Computed values

Q: What does r²SCAN ΔSCF on r²SCAN+rVV10 geometries give for a C atom (bonded to 3 H and C; one of 2 alike) of intact adsorbed AlMe2(OiPr) on clean β-Si$_3$N$_4$(0001) surface (at a coverage of 0.67/nm²) (remark: not checked against measurements; the surface is metastable, as it has a lower form; at best metastable, as a reacted form is lower)?
A: The C 1s binding energy minus that of C bonded to 3 H and one C in gaseous AlMe2(OiPr) is 0.77 eV, the initial-state part of the C 1s shift (relative to C bonded to 3 H and C in gaseous AlMe2(OiPr)) is 1.73 eV and the screening contribution to the C 1s CLS vs. C bonded to 3 H and C in gas-phase Me2AlOiPr is -0.96 eV.

Task: estimate the r²SCAN ΔSCF on HSE06 geometries result for a C atom (bonded to 3 Si at 1.77 to 1.79 Å; 2.4 Å from the defect's centre; 1.0 Å into the 4H-SiC from the interface at the Si face (0001) of 4H-SiC) at a Si vacancy with added 2 H (charge -2; 3.4 Å into the 4H-SiC from the interface at the Si face (0001) of 4H-SiC) in a stack of SiO$_2$ on the polar planes of SiC (4H polytype) (remark: atoms' shifts narrowly missed their lab check; one small model of the interface).
Answer: defect-induced shift in the C 1s binding energy of the same atom -2.69 eV

Q: What does r²SCAN ΔSCF on r²SCAN+rVV10 geometries give for a C atom (in C6H17HfN2O; bonded to 3 H and N; one of 2 alike) of the adsorbed product of the step O-Hf(NEtMe)3* + H2O → O-Hf(NEtMe)2(OH)* + HNEtMe (earlier: Hf(NEtMe)4 binds at O-H and loses NEtMe as HNEtMe) on OH-terminated m-HfO$_2$($\bar{1}$11) (terminal OH: 2.3 nm⁻², bridging OH: 2.3 nm⁻²) (at a coverage of 0.76/nm²) (remark: not checked against measurements; the product may have lower forms)?
A: The carbon 1s core-electron binding-energy shift relative to C bonded to 3 H and N in gaseous Hf(NEtMe)4, averaged over 4 such atoms is -0.03 eV, the initial state contribution to the C 1s XPS shift relative to C bonded to 3 H and N in Hf(NEtMe)4 vapour, mean of 4 such atoms is 0.56 eV and the final-state part of the C 1s binding-energy shift vs. the mean of 4 C atoms bonded to 3 H and N in gas-phase Hf(NEtMe)4 is -0.59 eV.

Task: estimate the PBEsol ΔSCF on r²SCAN+rVV10 geometries result for a C atom (bonded to H and 2 C; one of 5 alike) of intact adsorbed aniline on bare CoSi$_2$(111) slab whose topmost trilayer is Si–Co–Si (at a coverage of 0.91/nm²) (remark: not checked against measurements).
Answer: core-level C 1s binding-energy shift (relative to C bonded to H and 2 C in gaseous aniline, a mean over 5 such atoms, after adding the adsorbate-free surface's work function) -0.29 eV

Q: What does r²SCAN ΔSCF on r²SCAN+rVV10 geometries give for a C atom (bonded to 3 H and Si; one of 3 alike) of intact adsorbed SiHMe3 on pristine monoclinic ZrO$_2$($\bar{1}$11) (at a coverage of 0.75/nm²) (remark: not checked against measurements; at best metastable, as a reacted form is lower)?
A: The core-level C 1s binding-energy shift (relative to C bonded to 3 H and Si in gaseous SiHMe3) is -0.24 eV, the initial-state part of the C 1s shift (relative to C bonded to 3 H and Si in gaseous SiHMe3) is 0.78 eV and the final-state (screening) part of the C 1s shift (relative to C bonded to 3 H and Si in gaseous SiHMe3) is -1.02 eV.

Task: estimate the HSE06 ΔSCF on r²SCAN+rVV10 geometries result for a C atom (in C3H6O2; bonded to 3 H and C) of reacted EtCOOH (turned into C4H9O2 (with CH3 from the slab, on Si)) on a-SiO$_2$ terminated by OSi(CH3)3 (2.1 nm⁻²) and OH (2.1 nm⁻²) (at a coverage of 0.69/nm²) (remark: not checked against measurements; one small patch, and a learned potential made the glass; the surface is metastable, as it has a lower form; other products may be lower).
Answer: ΔBE(C 1s) relative to the C bonded to 3 H and C in gaseous propanoic acid -1.23 eV

Task: estimate the r²SCAN ΔSCF on r²SCAN+rVV10 geometries result for a C atom (bonded to 2 C and 2 Co) of intact adsorbed dicobalt hexacarbonyl tert-butylacetylene on bare Ru(0001) surface (at a coverage of 0.63/nm²) (remark: not checked against measurements; partly dissociated, with a bond stretched by over 18%).
Answer: core-level C 1s binding-energy shift (relative to C bonded to 2 C and 2 Co in gaseous CCTBA, after adding the adsorbate-free surface's work function) -2.06 eV, initial-state part of the C 1s shift (relative to C bonded to 2 C and 2 Co in gaseous CCTBA, after adding the adsorbate-free surface's work function) 0.35 eV and final-state (screening) part of the C 1s shift (relative to C bonded to 2 C and 2 Co in gaseous CCTBA, after adding the adsorbate-free surface's work function) -2.41 eV

Task: estimate the PBEsol ΔSCF on r²SCAN+rVV10 geometries result for a C atom (bonded to N and 3 C) of intact adsorbed Ta(NtBu)(NEt2)3 on clean C54-TiSi$_2$(001) (at a coverage of 0.64/nm²) (remark: not checked against measurements; the thin slab distorts; the surface is metastable, as it has a lower form; partly dissociated, with a bond stretched by over 18%; at best metastable, as a reacted form is lower; a bond of the surface opens).
Answer: core-level C 1s binding-energy shift (relative to C bonded to N and 3 C in gaseous Ta(NtBu)(NEt2)3, after adding the adsorbate-free surface's work function) -0.47 eV

Task: estimate the HSE06 ΔSCF on r²SCAN+rVV10 geometries result for a C atom (in C8H24HfN4; bonded to 3 H and N; C-N 1.48 Å; one of 2 alike) of reacted Hf(NMe2)4 (turned into C8H24ClHfN4 (with Cl from the slab, on Si)) on Si$_{0.5}$Ge$_{0.5}$(100)-2×1 with 1 ML of Cl (one on every dimer atom) (at a coverage of 0.82/nm²) (remark: not checked against measurements; one random arrangement of the alloy; other products may be lower).
Answer: core-level C 1s binding-energy shift relative to C bonded to 3 H and N in gaseous Hf(NMe2)4, a mean over 8 such atoms -0.30 eV

Task: estimate the RPBE ΔSCF on r²SCAN+rVV10 geometries result for a C atom (bonded to 3 H and C; one of 3 alike) of intact adsorbed (2,4-dimethylpentadienyl)(ethylcyclopentadienyl)ruthenium on bare W(110) surface (at a coverage of 0.88/nm²) (remark: not checked against measurements; partly dissociated, with a bond stretched by over 18%).
Answer: core-level C 1s binding-energy shift (relative to C bonded to 3 H and C in gaseous Ru(EtCp)(dmpd), C-C 1.50 Å, after adding the adsorbate-free surface's work function) -0.51 eV

Task: estimate the PBEsol ΔSCF on r²SCAN+rVV10 geometries result for a C atom (bonded to 3 H and Al, and to Al of the surface) of intact adsorbed AlMe2Cl on AlN(0001), with three F for every four top Al atoms (coverage 1.00 per nm²) (remark: not checked against measurements; the slab has an unscreened polarization field; at best metastable, as a reacted form is lower; a bond of the surface opens).
Answer: C 1s binding energy shift relative to C bonded to 3 H and Al in gas-phase AlMe2Cl 0.32 eV

Q: What does r²SCAN ΔSCF on r²SCAN+rVV10 geometries give for a C atom (bonded to 2 H and 2 C; one of 2 alike) of intact adsorbed BuOH on bare Cu(111) surface (at a coverage of 1.14/nm²) (remark: not checked against measurements; the hole is probably overscreened in this small cell)?
A: The core-level C 1s binding-energy shift (relative to C bonded to 2 H and 2 C in gaseous BuOH, a mean over 2 such atoms, after adding the adsorbate-free surface's work function) is -0.77 eV and the final-state (screening) part of the C 1s shift (relative to C bonded to 2 H and 2 C in gaseous BuOH, a mean over 2 such atoms, after adding the adsorbate-free surface's work function) is -1.87 eV.

Q: What does RPBE ΔSCF on r²SCAN+rVV10 geometries give for a C atom (in C11H10Co2O5; bonded to O and Co, and to Co of the surface) of the adsorbed product of the step CCTBA → CO* + C11H10Co2O5* (CCTBA dissociates at its Co-C bond) on bare Co(0001) surface (at a coverage of 1.19/nm²) (remark: not checked against measurements; the product may have lower forms)?
A: The core-level C 1s binding-energy shift (relative to C bonded to O and Co in gaseous CCTBA, a mean over 6 such atoms, after adding the adsorbate-free surface's work function) is -2.61 eV.

Q: What does HSE06 ΔSCF on r²SCAN geometries give for the phosphorus–silicon complex (P$_{C}$–Si$_{C}$) in 4H-carborundum (4H polytype, charge +1, on the C site with 4 Si at 1.88 to 1.90 Å and the C site with 4 Si at 1.89 Å, atom: C with 4 Si at 1.87 to 1.91 Å, 3.1 Å from the defect) (remark: such values missed their lab check)?
A: The C 1s core-level shift relative to the same site in the perfect crystal is 0.49 eV and the C 1s binding energy minus its site-averaged value in the defect-free lattice is 0.51 eV.

Q: What does r²SCAN ΔSCF on r²SCAN+rVV10 geometries give for a C atom (bonded to 3 H and C; one of 2 alike) of intact adsorbed acetylacetone (enol) on pristine anatase TiO$_2$(101) (at a coverage of 0.86/nm²) (remark: not checked against measurements)?
A: The C 1s chemical shift relative to C bonded to 3 H and C in gas-phase Hacac, mean of 2 such atoms is -0.24 eV, the initial-state part of the C 1s shift (relative to C bonded to 3 H and C in gaseous Hacac, a mean over 2 such atoms) is 0.91 eV and the final-state (screening) part of the C 1s shift (relative to C bonded to 3 H and C in gaseous Hacac, a mean over 2 such atoms) is -1.15 eV.

Q: What does PBEsol ΔSCF on r²SCAN+rVV10 geometries give for a C atom (in C6H18N3Ta; bonded to 3 H and N; one of 6 alike) of the adsorbed product of the step O-H* + O-Ta(NMe2)4* → (O)2Ta(NMe2)3* + HNMe2 (earlier: Ta(NMe2)5 binds at O-H and loses NMe2 as HNMe2) on OH-terminated amorphous Ta$_2$O$_5$ (4.7 OH nm⁻²) (at a coverage of 0.79/nm²) (remark: not checked against measurements; one small patch, and a learned potential made the glass; the surface is metastable, as it has a lower form; the product may have lower forms)?
A: The C 1s CLS relative to the C bound to 3 H and N in gas-phase PDMAT is -0.12 eV.

Task: estimate the r²SCAN ΔSCF on r²SCAN+rVV10 geometries result for a C atom (in C8H25HfN4; bonded to 3 H and N; one of 8 alike) of reacted Hf(NMe2)4 (split into C6H18HfN3 (on O) and C2H7N (with H from the slab, with no bond to the surface)) on GaN(10$\bar{1}$0) slab with each top Ga terminated by a single OH and each top N by a single H (at a coverage of 1.01/nm²) (remark: not checked against measurements; other products may be lower).
Answer: core-level C 1s binding-energy shift relative to C bonded to 3 H and N in gaseous Hf(NMe2)4, a mean over 8 such atoms -0.98 eV, C 1s ΔE$_i$, initial-state part, relative to C bonded to 3 H and N in gaseous Hf(NMe2)4, averaged over 8 such atoms -0.03 eV and screening (final-state) component of the C 1s XPS shift relative to the 8-atom average for C bonded to 3 H and N in free Hf[N(CH3)2]4 molecules -0.95 eV

Task: estimate the HSE06 ΔSCF on r²SCAN+rVV10 geometries result for a C atom (in C2HF3O2; bonded to 3 F and C) of reacted CF3COOH (inserted into a surface Si-N bond) on amorphous Si2N2O with 1.7 NH2, 3.4 OH and 3.4 NH per nm² (coverage 0.85 per nm²) (remark: not checked against measurements; one small patch, and a learned potential made the glass; the surface is metastable, as it has a lower form; other products may be lower).
Answer: C 1s binding energy shift relative to C bonded to 3 F and C in gas-phase CF$_3$COOH -1.87 eV

Task: estimate the HSE06 ΔSCF on r²SCAN+rVV10 geometries result for a C atom (in C5H7O2; bonded to 3 H and C; one of 2 alike) of reacted acetylacetone (enol) (split into C5H7O2 (on Al) and H (on O)) on pristine surface of amorphous Al$_2$O$_3$ (at a coverage of 0.90/nm²) (remark: not checked against measurements; one small patch, and a learned potential made the glass; other products may be lower).
Answer: C 1s chemical shift relative to C bonded to 3 H and C in gas-phase Hacac, mean of 2 such atoms 0.24 eV

Task: estimate the PBEsol ΔSCF on r²SCAN+rVV10 geometries result for a C atom (bonded to 3 H and N; one of 3 alike) of intact adsorbed NMe3 on bare Ge(100), with buckled dimers (p(2×2)) (coverage 0.78 per nm²) (remark: not checked against measurements).
Answer: core-level C 1s binding-energy shift (relative to C bonded to 3 H and N in gaseous NMe3) -0.42 eV

Task: estimate the r²SCAN ΔSCF on r²SCAN+rVV10 geometries result for a C atom (in C5H7O2; bonded to H and 2 C, and to Rh of the surface) of the adsorbed product of the step Cu(acac)2 → Cu(acac)* + acac* on bare Rh(111) surface (at a coverage of 1.01/nm²) (remark: not checked against measurements; the product may have lower forms).
Answer: E$_B$(C 1s) + Φ(adsorbate-free surface) − E$_B$(C 1s of C bonded to 4 H in gas-phase CH$_4$) -1.89 eV, initial-state C 1s binding energy shift (vs. C bound to 4 H in gaseous CH$_4$, work function of the adsorbate-free surface added) 2.28 eV and final-state (FS) term of the C 1s CLS (ref. C bound to 4 H in CH$_4$ gas, adsorbate-free surface WF added) -4.17 eV

Task: estimate the HSE06 ΔSCF on r²SCAN+rVV10 geometries result for a C atom (in C6H18N3Sn; bonded to 3 H and N; one of 6 alike) of reacted Sn(NMe2)4 (split into C6H18FN3Sn (with F from the slab, with no bond to the surface) and C2H6N (on Si)) on F-terminated Si(100)-(2×1) (one F per dimer atom) (at a coverage of 0.85/nm²) (remark: not checked against measurements; other products may be lower).
Answer: C 1s XPS peak shift in binding energy, referenced to the C site bonded to 3 H and N in the gas-phase TDMASn precursor 0.49 eV

Q: What does r²SCAN ΔSCF on r²SCAN+rVV10 geometries give for a C atom (in C2H6GaO; bonded to 3 H and C) of the adsorbed product of the step O-GaEt2* + H2O → O-GaEt(OH)* + C2H6 (earlier: GaEt3 binds at O-H and loses Et as C2H6) on OH-terminated amorphous InGaZnO$_4$ (6.9 OH nm⁻²) (at a coverage of 0.86/nm²) (remark: not checked against measurements; one small patch, and a learned potential made the glass; the surface is metastable, as it has a lower form; the product may have lower forms)?
A: The C 1s core-level shift with respect to C bound to 3 H and one C in gas-phase triethylgallium is -0.76 eV and the initial-state part of the C 1s shift (relative to C bonded to 3 H and C in gaseous GaEt3) is -0.05 eV.

Task: estimate the PBEsol ΔSCF on r²SCAN+rVV10 geometries result for a C atom (in C2H4; bonded to 2 H and C, and to Ir of the surface; one of 2 alike) of the adsorbed product of the step Et* → CH2=CH2* + H* (earlier: Et is adsorbed alone) on bare Ir(111) surface (at a coverage of 0.98/nm²) (remark: not checked against measurements; the product may have lower forms).
Answer: C 1s binding energy shift with respect to C bound to 3 H and another C in gaseous C$_2$H$_6$ (adsorbate-free surface's work function added) -2.00 eV